Computed values

Task: estimate the LAK result for Al2CS (space group R-3m).
Answer: calculated VBM–CBM gap 0.53 eV

Task: estimate the DFT-r2SCAN result for Co2PdSiO4 (space group Fmm2) (+3% biaxial strain parallel to (001), zero out-of-plane strain).
Answer: calculated VBM–CBM gap 0.27 eV

Q: What does DFT-HSE06 give for chalcopyrite CdSiAs2 (-0.75% (100) biaxial strain)?
A: The calculated VBM–CBM gap is 1.52 eV.
When unstrained CdSiAs2 (chalcopyrite, I-42d) is measured, the band gap is 1.6 eV (298 K).

Q: What does vdW-DF3-opt1 give for C18H10F2N2O4 (space group P-1) (pressure: 3 GPa)?
A: The calculated VBM–CBM gap is 0.00 eV.